Compound, Symmetry, System, Theory, Remark, Result
WTiMo2S8, P3m1, "Cr substituting for Mo (site 1 of 2), 1 in 6", r²SCAN-L, -, N(E) within ~0.4 eV of EF 0.154 states/eV per atom
tetragonal PdNi4Ir4, "I4/mmm, tetragonal", -, optB86b-vdW+SOC, -, N(E) within ~0.4 eV of EF 1.506 states/eV per atom; maximum local spin moment 0.296 Bohr magnetons; magnitude of the largest atomic orbital magnetic moment 0.018 Bohr magnetons
monoclinic TiZrSe4, "P2/m, monoclinic", "Cl_{Se} (next to 1 Ti and 2 Zr), 1 in 16", GFN1-xTB (tight binding), doubtful: it relaxed to a cell whose proportions differ from the given one's by over 8%, N(E) within ~0.4 eV of EF 1.304 states/eV per atom
orthorhombic IrTiO4, "Pmn21, orthorhombic", "Ti_{Ir}[0], 48-atom cell", HSE06, -, N(E) within ~0.4 eV of EF 0.176 states/eV per atom